Computed values

When a neutral Ga vacancy (site 3 of 5) in InGa5P4As2 (Pm) (24-atom cell, from the pure elements) is calculated with AM05 (remark: doubtful: it includes the strain energy of another functional's geometry), the energy of formation is 2.8 eV.
We ran PBEsol on a neutral Zn-on-Pt antisite defect (site 3 of 4) in tetragonal Pt9ZnSn2 (P4/mmm, No. 123) (vs. pure elements, 24 atoms/cell) and found that its energy of formation is 0.0 eV.
When a neutral In-on-Ga antisite defect (site 1 of 2) in monoclinic In2GaAs3 (Pm, No. 6) (vs. pure elements, 24 atoms/cell) is calculated with r2SCAN, the energy of formation is 0.1 eV.
When a neutral Nb-on-Al antisite defect in tetragonal Hf2NbAl (P4/mmm, No. 123) (vs. pure elements, 32 atoms/cell) is calculated with PET-OMat-S (machine-learned potential), the energy of formation is 1.7 eV.
We ran r2SCAN on a neutral Cs monovacancy (site 2 of 2) in trigonal Cs3As2Cl9 (P-3m1, No. 164) (vs. pure elements, 28 atoms/cell) and found that its energy of formation is 5.0 eV.
When a neutral interstitial C atom in hexagonal CaCo3B2 (P6/mmm, No. 191) (vs. pure elements, 36 atoms/cell) is calculated with LDA (remark: doubtful: it includes the strain energy of another functional's geometry), the energy of formation is 1.5 eV.
When a neutral Al vacancy (next to 8 Cu and 4 Mn) in MnCu4ZnAl2 (P4/mmm) (32-atom cell, from the pure elements) is calculated with PET-OMat-S (machine-learned potential), the energy of formation is 2.0 eV.
When a neutral Sr vacancy (site 2 of 3) in Sr3CaAg4 (P4/mmm) (32-atom cell, from the pure elements) is calculated with r2SCAN+SOC, the energy of formation is 1.5 eV.
We ran LDA on a neutral interstitial Li atom in hexagonal Sr2Au2PAs (P-6m2, No. 187) (vs. pure elements, 24 atoms/cell) (remark: doubtful: it includes the strain energy of another functional's geometry) and found that its energy of formation is 0.9 eV.
When a neutral Mg monovacancy in tetragonal MgLaSb2 (P4/nmm, No. 129) (vs. pure elements, 32 atoms/cell) is calculated with PBEsol, the energy of formation is -0.2 eV.
When a neutral Mg monovacancy (site 3 of 3) in orthorhombic Mg5In (Cmmm, No. 65) (indium-rich, 36 atoms/cell) is calculated with HSE06 (remark: doubtful: it includes the strain energy of another functional's geometry), the energy of formation is 0.7 eV.
When a neutral Ti-on-Zr antisite defect in monoclinic HfZr2TiO8 (C2/m, No. 12) (vs. pure elements, 36 atoms/cell) is calculated with MACE-MPA-0+D3(BJ) (machine-learned potential), the energy of formation is 0.9 eV.